triclinic YCs3F6 [P-1], neutral fluorine vacancy (VF) (site 3 of 3), 30 atoms/cell by r2SCAN meta-GGA → net spin moment of the cell 1 μB
RbMg4Sb3 [R-3m], Bi substituting for Mg (4-fold site), 1 in 16 by r2SCAN meta-GGA → net spin moment of the cell 1 μB, largest spin moment on one atom 0.246 μB
monoclinic K8BC7 [P2], large pair separation by r2SCAN+rVV10 → net spin moment of the cell 2 μB, largest spin moment on one atom 0.175 μB
orthorhombic VScO4 [Cmcm], tin-for-vanadium substitution (Sn(V)), on 1 of 6 sublattice sites by vdW-DF-C09 → net spin moment of the cell 1 μB, largest spin moment on one atom 0.328 μB